formula & symmetry & system & functional & remark & magnetization M [μB/atom] \\
\hline
Ni$_8$N & Fm-3m, no. 225 & +1.5% uniaxial deformation along [001], cell otherwise fixed & DFT (LDA) & - & 0.2 \\
PuGa & P4/mmm, no. 123 & - & WC & not the ground state & 2.6 \\
LaMnAl6 & P4/mmm & - & DFT-PBEsol & - & 0.3 \\
Ti$_2$Ta$_2$CoAl$_7$ & Imm2, no. 44 & (001) plane strained biaxially by -1.5% & SOGGA & - & 0.0 \\